Computed values

1. In4AlPAs4 in R3m, -1% uniaxial strain along [11-20]: PBEsol0 volume per atom 25.8 Å3/atom
2. HgZn$_2$Au$_6$Pt$_3$ in Cmm2, #35: HSE volume per atom 16.6 Å3/atom